Formula, Symmetry, System, Theory, Remark, Result
"indium zinc oxide (amorphous, 1 In per 3 Zn)", -, "O atom (bonded to 1 In and 3 Zn; 3.73 Å from the defect) at an O vacancy holding two H (charge 0; as two H on metals; the missing O was bonded to 3 In and 1 Zn; nearest metals In at 2.1 Å, Zn at 2.1 Å, In at 2.2 Å, In at 2.6 Å and Zn at 2.9 Å)", LAK on r2SCAN geometries, such values missed their lab check; a learned potential made the glass, C_Q(¹⁷O) -3.13 MHz
clean ruthenium (0001) versus OH-terminated amorphous SiO2 (4.1 OH/nm²), -, "initial uptake of tetrakis(dimethylamido)titanium after the inhibitor aniline (100 Pa; a layer with a one-molecule gap in each cell wherever it stays), P_prec = 10 Pa", transition-state theory on r2SCAN+rVV10 (no better than guessing on published processes), "this method missed its lab check on sticking probabilities; first steps on ideal surfaces, not a film's selectivity; one patch of a glass that a learned potential made; the slab has a lower form; this approach missed its lab check on selectivity; uptake on Ru(0001) may be too high; uptake on SiO2 may be too high", base-10 logarithm of the uptake rate on Ru(0001) relative to SiO2 at 150 °C 0.0; base-10 logarithm of the uptake rate on Ru(0001) relative to SiO2 at 250 °C 0.0; base-10 logarithm of the uptake rate on Ru(0001) relative to SiO2 at 350 °C 0.6
C2H4 on fluorinated monoclinic HfO2(-111) with 18.3 F/nm², -, "adsorbed without dissociation, 0.76/nm²", rev-vdW-DF2//r2SCAN+rVV10, "not checked against measurements; the surface is metastable, as it has a lower form", adsorbate binding energy Eb (more negative = stronger binding) -0.32 eV
B20 CoSi, P213, Ge on Si's site, GGA-PBEsol, a doubtful electronic state; not checked against measurements, "relaxation volume 2.7 Å³; rate of change of formation energy with (001) in-plane biaxial tensile strain -49 meV/%; strain coefficient of the formation energy for uniaxial stress along [100], tension positive -17 meV/%"
AlN (aluminum nitride), -, "Ge_{N} defect, spin magnetic moments of 3 and 2 μB in charge states +2 and +1, respectively", DD-r2SCAN, "such barriers missed their lab check, and real ones can be far lower", "classical barrier for hole capture at charge state +1 (configuration-coordinate diagram) 0.86 eV; non-radiative hole-capture barrier by Marcus theory, starting from charge state +1 0.68 eV"
surface-bound CH3I on aluminum-terminated RuAl(100), -, -, detailed balance with unit sticking on optB88-vdW//rev-vdW-DF2, the same calculation in rev-vdW-DF2 missed its lab check on binding energies, log10 of the thermal desorption rate constant k_des in s⁻¹ at 200 °C 9.6; log10 of the thermal desorption rate constant k_des in s⁻¹ at 300 °C 10.4; log10 of the thermal desorption rate constant k_des in s⁻¹ at 400 °C 10.9
"thermal ALD of CoAl on Al/Co-terminated CoAl(110) from Co(CO)3(NO), then AlH(CH3)2", -, "doses: 10 Pa for 2 s then 100 Pa for 10 s, with 5 s purges", a mean-field microkinetic model on rev-vdW-DF2 (worse than guessing on published processes), "this model missed its lab check; growth from the precursor alone may be false; the model has no sink for the precursor's carbon, so any that stays limits growth; saturation is unsure, as dense layers rebuild the surface; no growth of CoAl, with solid C favoured; that may be false, as this functional puts deposition too far uphill", net growth per cycle (GPC) of Al at 100 °C 0.00 atoms/nm²; net growth per cycle (GPC) of Co at 100 °C 0.00 atoms/nm²; net growth per cycle (GPC) of Al at 200 °C 0.36 atoms/nm²; net growth per cycle (GPC) of Co at 200 °C 0.12 atoms/nm²
the reaction CH3NH* → CH2NH* + H* on Al-terminated Al3Ta(110), -, -, RPBE//rev-vdW-DF2, not checked against measurements, reaction energy for separately adsorbed reactants and products 1.45 eV
Zr, P6_3/mmc, Sb substituting for Zr at the I2 intrinsic stacking fault on (0001), r²SCAN, -, "shortest interatomic distance from Sb at the site adjacent to the fault plane (closest site) 3.148 Å; nearest-neighbor distance of Sb far from the fault 3.155 Å; defect relaxation volume away from the fault, in the bulk-like region -4.8 Å³"
"amorphous multicomponent oxide with In, Ga and Zn cations in a mole ratio of 10:1:1", -, "O atom (bonded to 2 In and 1 Ga at 1.86 to 2.32 Å), quenched structure 4, no defects", HSE06 on r2SCAN geometries, such values missed their lab check; a learned potential made the glass, C_Q(¹⁷O) 5.01 MHz
Ta replacing one Si atom at a depth of 3.1 Å in Ni-terminated δ-Ni2Si(100), -, lattice constants ordered b < a < c, BEEF-vdW on rescaled rev-vdW-DF2 geometries, "the same calculation in rev-vdW-DF2 missed its lab check on pure metals; reference state: metastable, as a structure with a displaced host atom lies lower", energy of segregation from the corresponding site 3.5 Å deep to this site (negative if favorable) -0.06 eV
OH-terminated amorphous Ta2O5 (4.7 OH nm⁻²), -, "reaction O-H* + Hf(MeCp)2Me(OMe) → O-Hf(MeCp)2Me* + MeOH (Hf(MeCp)2Me(OMe) = methoxo(methyl)bis(methylcyclopentadienyl)hafnium), 10 Pa gas pressure, 1.27 nm² cell", transition-state theory on ωB97M-V//r2SCAN+rVV10, r2SCAN+rVV10 missed its lab check on sticking probabilities; one patch of a glass that a learned potential made; the adsorbed molecule has a nearly broken bond; the slab has a lower form; with estimated vibrations, "log10(r_net / s⁻¹) per site at 150 °C, competing reactions neglected 3.7; log10(r_net / s⁻¹) per site at 250 °C, competing reactions neglected 4.1; log10(r_net / s⁻¹) per site at 350 °C, competing reactions neglected 4.0; log10(r_net / s⁻¹) per site at 450 °C, competing reactions neglected 3.7"
Cl⁻ + MoO2⁺ ion-pair channel of gas-phase MoO2Cl under electron impact, -, -, ωB97M-V//ωB97X-D3(BJ), not checked against measurements, thermodynamic threshold energy at 0 K 9.58 eV
short-circuited SrMoO3(001)/wurtzite AlN(0001)/SrMoO3(001) capacitor with MoO2-terminated electrodes, -, "8 cation planes thick, cubic perovskite SrMoO3 strained to fit the film, single domain", TASK on r2SCAN+rVV10 geometries, the same calculation in HSE06 missed its lab check; an electrode reconstructed; an interface reacted; sensitive to spin, conduction-band offset from the electrode Fermi level (P away from the interface) 4.49 eV; electron injection barrier at the electrode to which the polarization points 3.02 eV; EF − EV at the interface that the polarisation points away from 1.48 eV; hole Schottky barrier height with polarization pointing toward the interface 2.95 eV
hydroxylated m-ZrO2(-111) with 4.5 × 10¹⁴ bridging OH/cm², -, "reaction O-H* + MoCl5 → O-MoCl4* + HCl at a full inhibitor layer of bis(dimethylamino)dimethylsilane (bound by SiMe2(NMe2)2 + H* → SiC4H12N* + C2H7N; 2.3 per nm²), supercell area of 1.33 nm²", optB88-vdW//r2SCAN+rVV10, "not checked against measurements; a structure isn't fully relaxed; from a constrained structure, not a true saddle; the reference layer relaxed to a lower form", "ETS − E(separated reactants) 2.82 eV; Ea from the adsorbed state 3.39 eV; change in transition-state energy due to the inhibitor (inhibited − uninhibited, most favorable site on each) 4.70 eV"
wurtzite ZnO with 8.33% Cd on the cation sublattice, -, "zero stress, one Zn44Cd4O48 SQS supercell, coherent switching path through the planar layered-hexagonal structure", r2SCAN+rVV10, this method missed its lab check; real films switch at far lower fields, "intrinsic coercive field from the maximum slope of the switching path, forward 17.2 MV/cm; intrinsic Ec from the steepest slope of the path (backward) 17.3 MV/cm"
GeH(C2H4)⁺ + H + 2e⁻ channel in electron ionization of gaseous GeH2(C2H4), -, -, r2SCAN-D4//ωB97X-D3(BJ), not checked against measurements, thermodynamic threshold energy at 0 K 9.91 eV
CH3C(CH)C(CH2)CH3 adsorbed on Ru(10-15), -, -, optB88-vdW//rev-vdW-DF2, the same calculation in rev-vdW-DF2 missed its lab check, formation energy referenced to gas-phase CH4 and H2 3.61 eV
gas-phase dissociation MoCl(OMe)⁻ → MoCl⁻ + OCH3, -, -, ωB97M-V//ωB97X-D3(BJ), not checked against measurements; a ground state's spin is unsure, ΔE_diss(0 K) 3.79 eV
WCl5 adsorbed on the clean TiN(100) surface, -, "adsorbed without dissociation, 0.86/nm²", rev-vdW-DF2, -, shortest W_ads–N_surf bond distance 2.13 Å
isolated Zr⁰–In⁰ atom pair, -, "ΔE = E_pair − ΣE_atom, lowest electronic state identified", scalar-relativistic Hartree-Fock, not checked against measurements, interatomic potential energy U(r) at r = 1.3 Å 70.27 eV; interatomic potential energy U(r) at r = 1.4 Å 48.85 eV; interatomic potential energy U(r) at r = 1.5 Å 34.24 eV; interatomic potential energy U(r) at r = 1.6 Å 24.18 eV; interatomic potential energy U(r) at r = 1.8 Å 12.14 eV; interatomic potential energy U(r) at r = 2 Å 5.585 eV
H interstitial near the Si3N4–Si(001) interface, -, "0.3 Å into the Si from interface 2, bonded to 1 N at charge +1, bonded to 1 N at charge -1, Fermi level at the VBM of Si, against H2 molecules", HSE, "one site in one model; the H stays a proton, with its electrons on the stack's own atoms; not checked against measurements", formation energy of the 0 charge state 0.46 eV; formation energy of the -1 charge state 1.66 eV
SiH3(NEt2) adsorbed on bare anatase TiO2(101), -, "adsorbed without dissociation, 0.86/nm²", rev-vdW-DF2//r2SCAN+rVV10, not checked against measurements, adsorbate binding energy Eb (more negative = stronger binding) -0.84 eV
tetragonal HfO2 in P42/nmc with Sn at 6.25% of the cation sites and uncompensated O vacancies at 1.56% of the O sites, -, "cell and ions relaxed to zero stress, single Hf30Sn2O63 SQS cell", r2SCAN+rVV10, "the tetragonal cell is distorted, and is tetragonal only on average", ECN of Sn 4.7; mean bond length of tin atoms 2.097 Å; ECN of Hf 6.5; mean bond length of hafnium atoms 2.128 Å; ECN of O 3.3; mean bond length of oxygen atoms 2.128 Å
amorphous Al2O3 with 7.2 OH per nm², -, "reaction [C6H6N]* + MoOCl4 → Cl* + [C6H6N]MoOCl3 at a full inhibitor layer of aniline (bound by aniline + OH* → C6H6N* + H2O; 4.5 per nm²), 1.11 nm² cell, gas at 10 Pa", transition-state theory on optB88-vdW//r2SCAN+rVV10, "not checked against measurements; a higher saddle may lie on the way; from a constrained structure, not a true saddle; in the adsorbed product the ligand only bridges to the surface; one patch of a glass that a learned potential made; the adsorbed precursor is ionized, so this holds only at about one per cell; the constraint may raise the top; the slab has a lower form; with estimated vibrations", "log10(r_net / s⁻¹) per site at 250 °C, competing reactions neglected -27.7; log10(r_net / s⁻¹) per site at 400 °C, competing reactions neglected -21.6; log10(r_net / s⁻¹) per site at 550 °C, competing reactions neglected -17.8"
"amorphous multicomponent oxide with In, Ga and Zn cations in a mole ratio of 1:4:1", -, "In atom (bonded to 5 O; 3.33 Å from the defect) at interstitial H (charge -1; as H on metal; nearest metals Ga at 1.6 Å, Zn at 2.5 Å, Ga at 2.7 Å, In at 2.9 Å and In at 3.3 Å)", LAK on r2SCAN geometries, "such values missed their lab check, which had only other elements; a learned potential made the glass; usually not the lowest form at this charge", ¹¹⁵In NMR quadrupolar coupling parameter C_Q 208 MHz
Ge, -, "P hopping between interstitial positions, path: the lowest for long-range travel, charge +1", HSE, -, E_mig 0.39 eV
isolated N⁰–Sc⁰ atom pair, -, "head-on approach along the lowest potential curve found, at the stated c.m. energy", scalar-relativistic PBE0, not checked against measurements, minimum internuclear distance at a collision energy of 3000 eV 0.2089 Å
the reaction MoH2* → MoH* + H* on Si-terminated Mo3Si(110), -, -, rev-vdW-DF2, -, "Mo-H bond length in the transition state (breaking bond) 2.58 Å; ν_imag of the transition state (magnitude, slab frozen) 333 1/cm; q_ads(TS), net Bader charge -0.37 e; zero-point energy contribution to the forward activation barrier -0.04 eV"
reaction of H2PO4⁻ with the SiGe oxide model cluster Ge(OH)3-OSiH3 in water that breaks the Ge–O bond, -, "3 additional explicit waters, etchant concentration 1 mol/L, associative mechanism, alternative to the lowest-energy path located", LC-ωPBE-D3(BJ)/SMD//B3LYP-D4, this method missed its lab check, activation free energy at 25 °C (largest rise from the reactants or any earlier minimum) 37.9 kJ/mol
a free-standing (010) film of 8 cation layers cut from polar orthorhombic (Pca21) Hf0.5Zr0.5O2, -, "polar axis c, Hf and Zr in alternate planes, with 2 × (O replaced by 2 F) on each face per 27 Å² cell", r2SCAN+rVV10, not checked against measurements, ECoN in cation layer 1 from the surface (mean of both sides) 6.7; ECoN in cation layer 2 from the surface (mean of both sides) 6.5; ECoN in cation layer 3 from the surface (mean of both sides) 6.7; ECoN in cation layer 4 from the surface (mean of both sides) 6.7
Si(110) covered with hydrogen except at the reacting site, -, "band of the Si-H stretch of SiH bonded to three Si (2 modes per cell) at the reacting site before the step AsH3(g) → AsH2* + H* (at two bonded surface atoms (bare Si and bare Si)), simulation cell of 1.3 nm²", r2SCAN+rVV10, "not checked against measurements; this method's intensities are noisy on Si and Ge, and weak ones by twofold or more", surface-normal component of the infrared intensity per cell 20 km/mol